Simulation summary

Task: estimate the DFT (r2SCAN) result for Sr2SnPbSi in Pm (+1.2% biaxial strain in the (010) plane) (remark: without LO-TO splitting).
Answer: maximum zone-center phonon frequency (no LO-TO splitting) 276 cm-1

Q: What does DFT (LDA) give for CaSrBr4 in Cmmm?
A: The electron effective mass m* is 0.41 m_e.

Q: What does DFT-PBEsol give for Pb3Hg3S4Se2 in P3m1?
A: The mean atomic volume is 30.8 Å3/atom.

Q: What does DFT (r2SCAN) give for ScGaSe2O6F2 in Pm?
A: The density ρ is 4.177 g/cm3, the avg. NN distance rNN is 1.792 Å, the unit-cell edge length a is 3.991 Å, the b is 6.477 Å, the unit-cell parameter c is 6.256 Å and the ∠(a, c) of the conventional cell is 91.80 deg.

Q: What does DFT (r2SCAN) give for V2Mo4C3 in P31m?
A: The D(E) averaged from about 0.2 eV below to about 0.2 eV above EF is 0.476 states/eV per atom.

Q: What does hybrid DFT (HSE06) give for TaMo4 in I4/m (+3.6% biaxial strain in the (001) plane, other dimensions held)?
A: The lowest optical-branch frequency at the BZ center (negative for an imaginary mode) is 139.4 cm-1.

Q: What does DFT (LDA) give for HgBaKSb in F-43m?
A: The ΔEf is -0.70 eV per atom.

Q: What does DFT (r2SCAN) give for AlIn3As2Sb2 in P3m1 (uniaxial [0001] strain of +2%, laterally clamped)?
A: The avg. NN distance rNN is 2.668 Å, the smallest first-neighbour distance of antimony is 2.778 Å and the maximum distance from Sb to its first-shell neighbors is 2.873 Å.